At the r2SCAN+rVV10 level, Mo substituting for Hf in Hf2NiAl3 (P63/mmc) (1 in 12) shows a substitutional energy of 0.42 eV.

At the r2SCAN level, selenium at the copper position (SeCu) in chalcopyrite copper gallium telluride (I-42d, No. 122) (on 1 of 16 sublattice sites) shows an a of 6.061 Å, a cell parameter along the c axis of 12.04 Å, an average distance from the dopant site to its 4 nearest neighbors of 3.021 Å and a ΔV_atom/V_atom of 1.163 %.

According to WC, the (100) surface of NbWGe4 (C2/m) (12.5 Å film) has an electron work function of 4.15 eV.

At the LDA level, a (11-20)-oriented hexagonal tantalum diboride surface (thickness t = 7.7 Å) (remark: doubtful: it includes the strain energy of another functional's geometry) shows a surface formation energy of 2.97 J m-2.

At the PET-MAD-S 1.6 (machine-learned potential) level, tetragonal WPt2Cu (P4/mmm, No. 123) shows a ΔEf of -0.28 eV atom⁻¹.

At the r2SCAN+SOC level, a (0 1 0)-oriented monoclinic PdTeSe surface (P2_1/m, No. 11) (thickness t = 5.9 Å) (remark: doubtful: it includes the strain energy of another functional's geometry) shows a surface formation energy of 0.67 J m-2.

At the HISS+SOC level, the (010) surface of In4AlP2Sb3 (Imm2) (8.8 Å film) shows a calculated minimum direct energy gap of 1.205 eV.

According to PBEsol, Zr substituting for Ta (site 1 of 2) in TaNbAsP (Pc) (1 in 8) (remark: doubtful) has a substitutional energy of -0.68 eV.

According to PBE0, iron at the zinc position (FeZn) in monoclinic KLiZnO2 (C2/m, No. 12) (on 1 of 6 sublattice sites) has a calculated occupied-unoccupied gap of 2.973 eV, a cell spin magnetic moment of 4 μB and a maximum site-projected spin moment of 3.548 μB.

According to r2SCAN, a (1 0 0)-oriented tetragonal PdPtGe surface (I-4m2, No. 119) (thickness t = 4.0 Å) has an average nearest-neighbour interatomic distance of 2.454 Å, a slab thickness between the outermost nuclei of 2.115 Å and a separation of the closest pair of atoms of 2.435 Å.

At the PBEsol level, a slab cut parallel to the (10-11) plane of Pt2Sn5 (thickness ~8 Å, Ga replacing the outermost Sn atoms) shows an average DOS within approximately ±0.2 eV of the Fermi level of 0.530 states/eV per atom.

According to WC, the (110) surface of B2 VRu (Pm-3m) (10.5 Å film) has an average DOS within approximately ±0.2 eV of the Fermi level of 1.220 states/eV per atom.

At the PBEsol level, a slab cut parallel to the (100) plane of K2NaScF6 (thickness ~12 Å, Cl replacing the outermost F atoms) shows a calculated energy gap of 4.33 eV.

At the EAM (force field) level, a (1 0 1)-oriented tetragonal Fe4Co3 surface (I4/mmm, No. 139) (thickness t = 8.3 Å) shows a surface formation energy of 1.96 J m-2.

At the HSE06 level, Sc substituting for Zr in Zr2RuPt3Si4 (P-4m2) (1 in 8) shows an average DOS within approximately ±0.4 eV of the Fermi level of 0.283 states/eV per atom.

According to rev-vdW-DF2, Mg4AlGa3Te4Se6 (Cm) has a mean atomic volume of 25.9 Å³ per atom.